According to HSE06 on r2SCAN geometries, cadmium(II) telluride (CdTe) (F-43m) (compressed along the [110] axis, cell otherwise free to relax) (remark: not checked against measurements; in r2SCAN an instability sets in before the peak) has an ideal compressive strength (estimated at r2SCAN's peak strain) of 14.3 GPa.